Computed values

[r2SCAN+U+rVV10] CsMoH2Cl8 (P-1): nearest neighbours (H–Cl) = 1.31 Å, nearest neighbours (Mo–Cl) = 2.32 Å, nearest neighbours (Cs–Cl) = 3.57 Å
[DFT (r2SCAN)] Al3CuMg (P21/m): nearest neighbours (Cu–Al) = 2.52 Å, nearest neighbours (Mg–Cu) = 2.77 Å
[DFT (r2SCAN)] Hg2ZnO6Se (P-1): nearest neighbours (Se–O) = 1.63 Å, nearest neighbours (Hg–O) = 2.02 Å, nearest neighbours (Zn–O) = 2.07 Å
[DFT (r2SCAN)] Al3NiY10 (P63/mmc): nearest neighbours (Y–Ni) = 2.75 Å, nearest neighbours (Y–Al) = 3.07 Å
[DFT (r2SCAN)] Al12ZnMg16 (Cm): nearest neighbours (Al–Al) = 2.66 Å, nearest neighbours (Zn–Al) = 2.68 Å, nearest neighbours (Mg–Al) = 2.84 Å, nearest neighbours (Mg–Zn) = 2.94 Å, nearest neighbours (Mg–Mg) = 3.01 Å
[r2SCAN+U] VNpInCl6 (P-31c): nearest neighbours (V–Cl) = 2.51 Å, nearest neighbours (Np–Cl) = 2.76 Å, nearest neighbours (In–Cl) = 3.18 Å
[DFT (r2SCAN)] NpLiNaS3 (P21/m): nearest neighbours (Li–S) = 2.56 Å, nearest neighbours (Np–S) = 2.58 Å, nearest neighbours (Na–S) = 2.81 Å
[DFT (r2SCAN)] LiAg4F7 (P1): nearest neighbours (Li–F) = 1.89 Å, nearest neighbours (Ag–F) = 2.09 Å